First-principles data

With DD-PBE0 on HSE06 geometries, we obtain for Mg on Si's site next to N on O's site in alpha-quartz SiO2 in P3221 (charge +1, spin 1, about C1 symmetry, nucleus: O with 1 N at 1.25 Å and 1 Si at 1.83 Å, 1.25 Å from the atom with the most spin) an a_iso(¹⁷O) of -34.1 MHz, a uniaxial hyperfine constant b of the oxygen-17 nucleus (A∥ = a + 2b) of 21.8 MHz, a ¹⁷O NQCC of -11.3 MHz and a ∫(ρ↑ − ρ↓) dV over the atom's Voronoi cell of 0.452 electrons.